According to optB86b-vdW, Nb substituting for Si in SrSiO3 (space group Pm-3m) (1 in 8) has a net spin magnetization integrated over the cell of 0.998 μ_B and a largest atomic spin magnetic moment of 0.767 μ_B.
At the DFT-HSE06 level, As on the Sn site (As_Sn) (site 2 of 2) in calcium tin oxide (Ca₉Sn₃O₂) (space group P3̄m1, No. 164) (1 in every 6 substituted) shows a calculated widest band gap in the vicinity of the Fermi level of 0.490 eV and a calculated E_gap (HOMO-LUMO) of 0.000 eV.
At the TM level, Sc2Ag2Ti2Se5S3 (space group Cm) (remark: doubtful: it includes the strain energy of another functional's geometry) shows a ΔHf of -1.16 eV per atom.
At the vdW-DF3-opt1 level, the neutral Si vacancy (V_Si) (site 2 of 2) in a sheet of silicon diarsenide (48-atom supercell) shows a calculated E_gap (HOMO-LUMO) of 0.431 eV.
At the DFT-HSE06 level, Ta on the W site (Ta_W) in a sheet of tungsten molybdenum telluride (WMoTe₄) (1 in every 6 substituted) shows a calculated widest band gap in the vicinity of the Fermi level of 1.261 eV and a calculated E_gap (HOMO-LUMO) of 0.000 eV.
At the r2SCAN+SOC level, Cs₂CaZn₂Se₂S₂ (space group C2/m, No. 12) shows an energy of mixing ΔE_mix (reference states: Cs₂CaZn₂S₄ and Cs₂CaZn₂Se₄, both in space group C2/m) of 12.16 meV/atom.
At the DFT-PBEsol level, Sn on the In site (Sn_In) in intermetallic Hf₂CrIn (space group P4/mmm, No. 123) (1 in every 8 substituted) shows a N(E) within ~0.4 eV of EF of 0.700 states/eV per atom.
At the r2SCAN+rVV10 level, a sheet of TiMnSe4 (space group C2/m) (1 layer) shows a magnetization M of 0.51 μB/atom.